{"compound": "Mg₄CuAg₃Sb₄", "space_group": "P4̄3m, #215", "method": "DFT-PBEsol", "bulk modulus B [GPa]": 69}
{"compound": "CuGa₃Sb₂Te₂", "space_group": "P4̄m2, #115", "method": "PET-MAD-S 1.6 (machine-learned potential)", "bulk modulus B [GPa]": 49}
{"compound": "MgCrCl6", "space_group": "R-3", "method": "DFT-PBEsol", "bulk modulus B [GPa]": 33}
{"compound": "BiSbNb₂O₈", "space_group": "P1̄, #2", "method": "SevenNet-l3i5+D3(BJ) (machine-learned potential)", "bulk modulus B [GPa]": 69}
{"compound": "Bi₂O₂BrI", "space_group": "P4mm, #99", "method": "rev-vdW-DF2", "bulk modulus B [GPa]": 36}
{"compound": "Ti₂SiAsTe₂", "space_group": "P4̄m2, #115", "method": "HSE06+D3(BJ)", "bulk modulus B [GPa]": 75}
{"compound": "La₂Cu", "space_group": "P3̄m1, #164", "method": "DFT-PBEsol", "bulk modulus B [GPa]": 32}
{"compound": "TiNb2RuN2", "space_group": "Imm2", "method": "DFT-PBEsol", "bulk modulus B [GPa]": 245}
{"compound": "ScGaAlN₃", "space_group": "P3m1, #156", "method": "DFT-PBEsol", "bulk modulus B [GPa]": 232}
{"compound": "HfRhP", "space_group": "F4̄3m, #216", "method": "DFT-PBEsol", "bulk modulus B [GPa]": 180}
{"compound": "AgAlO2", "space_group": "I-42d", "method": "DFT-PBEsol", "bulk modulus B [GPa]": 127}
{"compound": "LaAu₂Zn₃", "space_group": "P6/mmm, #191", "method": "DFT-PBEsol", "bulk modulus B [GPa]": 104}